Simulation summary

[RPBE] diffusion of Zn along the Σ11 (113)[11̄0] symmetric tilt GB in fcc Cu (remark: the same calculation in r2SCAN missed its lab check): migration barrier of the pair of substitutional Zn and a vacancy on Cu sites (along [1-10]) = 0.32 eV, migration barrier of the pair of substitutional Zn and a vacancy on Cu sites (along [33-2]) = 0.75 eV, migration barrier of the Zn interstitial or interstitialcy (along [1-10]) = 0.56 eV, migration barrier of the Zn interstitial or interstitialcy (along [33-2]) = 0.57 eV